Computed values

amorphous InGaZnO$_{4}$, O atom (bonded to 2 Ga and 1 Zn; 3.42 Å from the defect) at an O vacancy holding one H (charge +1; as H on metal; the missing O was bonded to 1 Ga and 2 Zn; nearest metals Zn at 1.9 Å, Zn at 2.1 Å, Ga at 2.1 Å, Zn at 2.8 Å and In at 3.3 Å); r2SCAN (remark: not checked against measurements; a learned potential made the glass; includes a lasting rearrangement of the glass; without the cell's charged background, about 0.2 eV higher per unit of positive charge; with the core hole its sign may differ); O 1s XPS binding energy shift (initial-state approximation) referenced to the mean of all O sites in the defect-free film: 0.30 eV; initial-state O 1s core-level binding energy shift relative to the same atom in the defect-free structure: 0.20 eV
amorphous indium gallium zinc oxide with an atomic ratio of In:Ga:Zn = 3:1:1, O atom (neighbours Zn at 1.98 Å (which has 5 O), Zn at 2.05 Å (5 O), In at 2.08 Å (5 O), In at 2.46 Å (6 O)), quenched, defect-free, sample ID 1; r2SCAN (remark: not checked against measurements; a learned potential made the glass); O 1s XPS binding energy shift (initial-state approximation) referenced to the mean of all O sites in the defect-free film: -0.14 eV
amorphous indium gallium zinc oxide with an atomic ratio of In:Ga:Zn = 4:1:1, O atom (bonded to 3 In; 3.54 Å from the defect) at an O vacancy holding one H (charge +1; as H on metal; the missing O was bonded to 4 In; nearest metals In at 2.0 Å, In at 2.3 Å, In at 2.6 Å, In at 2.6 Å and In at 3.5 Å); r2SCAN (remark: not checked against measurements; a learned potential made the glass; without the cell's charged background, about 0.2 eV higher per unit of positive charge; with the core hole its sign may differ); O 1s XPS binding energy shift (initial-state approximation) referenced to the mean of all O sites in the defect-free film: 0.44 eV; initial-state O 1s core-level binding energy shift relative to the same atom in the defect-free structure: 0.21 eV